{"compound": "Al2Ni", "space_group": "I4/mcm", "method": "PBEsol+DMFT", "maximum long-time d-shell magnetic moment in the paramagnetic phase [μ_B]": 0.006, "maximum equal-time d-shell moment [μ_B]": 0.945, "quasiparticle mass enhancement factor m*/mb": 1.060}
{"compound": "BaCrV₂O₈ (barium chromium vanadium oxide)", "space_group": "P3̄m1, no. 164", "method": "PBEsol+DMFT", "maximum long-time d-shell magnetic moment in the paramagnetic phase [μ_B]": 1.901, "maximum equal-time d-shell moment [μ_B]": 2.271}